Calculated properties

Within harmonic transition-state theory on rev-vdW-DF2, the reaction Al(N(CH3)2)2(Cp)* → Al(N(CH3)2)2* + (Cp)* on Al-terminated RuAl(100) (remark: this method missed its lab check on barriers; an adsorbate's ring lies on the surface, and has nearly left its metal) is found to have a log10 of the rate constant of the forward reaction in s⁻¹ at 200 °C of 9.7, a log10 of the rate constant of the forward reaction in s⁻¹ at 300 °C of 10.5 and a log10 of the rate constant of the forward reaction in s⁻¹ at 400 °C of 11.1.
Within harmonic transition-state theory on rev-vdW-DF2, iodine loss from adsorbed SiBr2I (SiBr2I* → SiBr2* + I*) on the Mo/Si-terminated (110) slab of tetragonal MoSi2 (remark: this method missed its lab check on barriers; further bonds break past the saddle) is found to have a log10 of the rate constant of the forward reaction in s⁻¹ at 200 °C of 10.8, a log10 of the rate constant of the forward reaction in s⁻¹ at 300 °C of 11.1, a log10 of the rate constant of the forward reaction in s⁻¹ at 400 °C of 11.3 and a log10 of the reverse rate constant in s⁻¹ at 300 °C, per site at unit coverages of 8.3.